crystal, space group, experiment, method, remark, magnetization M [μ_B/atom]
ordered Mg0.25Cd0.75S, #215, -, r2SCAN+rVV10, -, 0.00
hexagonal Sc3In, -, saturation moment per atom = 0.03 μB, DFT-r2SCAN, -, 0.47
Ag2CdSnTe2Se2, #42, -, r2SCAN+rVV10, -, 0.00
o-YMnO3, -, "YMnO3 (hexagonal, P63cm): saturation moment per atom = 0.04 μB (in a saturating field, average per Mn over oxygen-deficient strained film on Al2O3 with coexisting ferromagnetic and antiferromagnetic regions, SQUID magnetometry)", r2SCAN+U, -, 0.80
Nb2O2(SO4)3, #33, -, r2SCAN+rVV10, -, 0.00
Mn3Rh13, #38, -, DFT-r2SCAN, -, 0.00
CrCo3, #187, -, OFR2, -, 0.70
Hf3AlB8, #191, -, DFT-r2SCAN, -, 0.00
antiperovskite Ni3ZnC, -, -, DFT-PBEsol, -, 0.00
Sc3SiSe2, #12, -, DFT-r2SCAN, -, 0.00
AlF3, Pm-3m, -, DFT-r2SCAN, -, 0.00
Ba2LuNbO6, #225, -, DFT-r2SCAN, -, 0.00
Sr3Sn2O7, #63, -, DFT-r2SCAN, -, 0.00
Ba3Y4O9, R32, -, DFT-r2SCAN, -, 0.00
ScTe2, #12, -, DFT-r2SCAN, -, 0.00
Gd3AsS2, #164, -, r2SCAN+rVV10, -, 0.00
RaZn2O3, #71, -, DFT-HSE06, -, 0.00
CsAgZrTe3, #11, -, r2SCAN+rVV10, -, 0.00
Cr5SiB2, #140, -, DFT-PBEsol, -, 0.00
La4Ti3O12, R-3, -, DFT-PBEsol, -, 0.00
HoWC2, Pnma, -, DFT-r2SCAN, 4f moments left out, 0.00
Nb5C4, I4/m, -, DFT-r2SCAN, -, 0.00
Ca3Al2P4, #15, -, r2SCAN+rVV10, -, 0.00
CaLaMgSbO6, #4, -, DFT-r2SCAN, -, 0.00